## bare monoclinic ZrO2(-111), reaction Zr* + 4 CF3COOH(g) → Zr vacancy holding 4 H + Zr(CF3COO)4(g) at a top Zr atom (originally bonded to 6 O), 1.33 nm² cell
RPBE//r²SCAN+rVV10 results
remark: r2SCAN+rVV10 missed its lab check on which materials etch
overall reaction energy per atom removed: -0.92 eV

## β-phase Si₃N₄(0001) at coverages of 6.0 NH₂ nm⁻² and 6.0 NH nm⁻², reaction N-H* + Si3H8 → N-SiH2(SiH3)* + SiH4 (first ligand exchange), in-plane supercell area of 1.50 nm²
RPBE//r²SCAN+rVV10 results
remark: not checked against measurements
adsorption energy before reaction (negative if bound): 0.44 eV
reaction energy (from the separated reactants to the separated products): -0.08 eV
reaction energy (from the separated reactants to the separated products, at the best site found): -0.20 eV
reaction energy (from the separated reactants to the adsorbed products, before desorption): 0.22 eV
desorption energy of the gaseous product: -0.29 eV